CuTiB (Cmcm) by DFT (r2SCAN) -> density 6.246 g/cm3, mean NN distance 2.118 Å, lattice parameter a 3.258 Å, unit-cell parameter b 13.26 Å, unit-cell edge length c 3.009 Å, minimum pair distance r_min around Cu sites 2.267 Å
Pb6H18F2N2Pd (C2/m) by r2SCAN+rVV10 -> density 5.393 g/cm3, mean NN distance 1.637 Å, lattice parameter a 11.19 Å, unit-cell parameter b 9.015 Å, unit-cell edge length c 10.11 Å, angle β between the conventional lattice vectors a and c 120.0 degrees
C12H4N2Se2 (P-1) by r2SCAN+D3(BJ) -> density 2.173 g/cm3, mean NN distance 1.263 Å, lattice parameter a 3.885 Å, unit-cell parameter b 7.883 Å, unit-cell edge length c 16.98 Å, average distance from the Se site to its 2 nearest neighbors 1.851 Å
Sr2CdO3 (C2/c) by hybrid DFT (HSE06) -> density 5.939 g/cm3, mean NN distance 2.429 Å, lattice parameter a 6.083 Å, unit-cell parameter b 10.67 Å, unit-cell edge length c 6.103 Å, angle β between the conventional lattice vectors a and c 108.6 degrees
carbon ditelluride (CTe2) (Pbcn) by r2SCAN+rVV10 -> density 4.336 g/cm3, mean NN distance 1.905 Å, lattice parameter a 6.469 Å, unit-cell parameter b 8.312 Å, unit-cell edge length c 7.613 Å, minimum pair distance r_min around Te sites 1.905 Å
BiAgSiSe4 (C2), C2 atomic arrangement by DFT-PBEsol -> density 5.924 g/cm3, mean NN distance 2.397 Å, lattice parameter a 9.002 Å, unit-cell parameter b 11.26 Å, unit-cell edge length c 11.25 Å, angle β between the conventional lattice vectors a and c 102.8 degrees
Mn5Co6Cd (Cmmm) by DFT-PBEsol -> density 8.895 g/cm3, mean NN distance 2.398 Å, lattice parameter a 4.000 Å, unit-cell parameter b 12.01 Å, unit-cell edge length c 5.754 Å, average distance from the Cd site to its 8 nearest neighbors 2.564 Å
FeRh2In3 (P4/mmm) by DFT (r2SCAN) (remark: not the ground state) -> density 10.18 g/cm3, mean NN distance 2.774 Å, lattice parameter a 3.146 Å, unit-cell edge length c 9.987 Å, mean distance between the In site and its first-shell neighbors 2.923 Å
C16H12O2Se9 (P-1) by rVV10 -> density 2.896 g/cm3, mean NN distance 1.346 Å, lattice parameter a 6.635 Å, unit-cell parameter b 10.36 Å, unit-cell edge length c 16.75 Å, average distance from the Se site to its 2 nearest neighbors 1.945 Å
GaLiSTe (P3m1) by r2SCAN+D3(BJ) -> density 4.415 g/cm3, lattice parameter a 3.506 Å, average distance from the Li site to its 4 nearest neighbors 2.600 Å
Al2YLaO6 (R32) by DFT (r2SCAN) -> density 5.960 g/cm3, mean NN distance 1.988 Å, lattice parameter a 5.317 Å, unit-cell edge length c 12.90 Å, average distance from the Y site to its 3 nearest neighbors 2.296 Å
Mg2GaO4 (I4/mmm) by DFT (r2SCAN) -> density 4.026 g/cm3, mean NN distance 1.894 Å, lattice parameter a 3.779 Å, unit-cell edge length c 10.53 Å, average distance from the Ga site to its 6 nearest neighbors 1.908 Å